Computed values

Formula; Space group; System; Theory; Remark; b(⁹¹Zr) (axial hf coupling, A∥ = a + 2b) [MHz]
m-O2Zr; -; yttrium replacing zirconium paired with the oxygen vacancy, charge 0, spin 1/2, on the O site with 3 Zr at a mean 2.09 Å, about C1 symmetry, nucleus: Zr with 7 O at 2.06 to 2.27 Å, 3.4 Å from the atom with the most spin; HSE06; "hardly checked against measurements for such a metal; the orbital term is left out, and may be large; the isotropic part lacks core polarization"; -0.43
o-HfO2; No. 29; zirconium replacing hafnium paired with the oxygen vacancy, charge -1, spin 1/2, on the O site with 4 Hf at a mean 2.18 Å, about C1 symmetry, nucleus: Zr with 6 O at 2.10 to 2.42 Å, part of the defect and with the most spin; DD-PBE0 on HSE06 geometries; "hardly checked against measurements for such a metal; the electron may be partly the host's own; the orbital term is left out, and may be large; the isotropic part lacks core polarization"; 10.1
O4SiZr; No. 141; lanthanum replacing zirconium paired with lanthanum replacing zirconium, charge +2, spin 2, about C2 symmetry, nucleus: Zr with 8 O at 2.05 to 2.30 Å, 2.11 Å from the atom with the most spin, mean of 2 alike; r2SCAN on HSE06 geometries; "the defect's images may have set the spin's place; the isotropic part lacks core polarization; in a test radical the isotropic part was over 25% off the all-electron value"; 0.12
wurtzite AlN; No. 186; oxygen replacing nitrogen paired with zirconium replacing aluminum, charge 0, spin 1, about Cs symmetry, nucleus: Zr with 4 N at 2.10 to 2.69 Å and 1 O at 2.21 Å, part of the defect and with the most spin; DD-PBE0 on HSE06 geometries; "hardly checked against measurements for such a metal; the ground state is unsure; the orbital term is left out, and may be large; the isotropic part lacks core polarization"; -7.03
HfO4Zr; No. 7; gallium replacing hafnium paired with nitrogen replacing oxygen, polar orthorhombic phase, Hf and Zr in alternate (001) planes, charge +3, spin 1/2, on the O site with 1 Hf and 2 Zr at a mean 2.11 Å, about C1 symmetry, nucleus: Zr with 7 O at 2.03 to 2.36 Å, 3.31 Å from the atom with the most spin; DD-PBE0 on HSE06 geometries; the isotropic part lacks core polarization; -1.98
alpha-quartz SiO2; P3221; Zr on Si's site next to interstitial Li, charge 0, spin 1/2, about C2 symmetry, nucleus: Zr with 4 O at 1.95 to 2.08 Å, part of the defect and with the most spin; r2SCAN on HSE06 geometries; "hardly checked against measurements for such a metal; the orbital term is left out, and may be large; the isotropic part lacks core polarization; in a test radical the isotropic part was over 25% off the all-electron value"; 11.4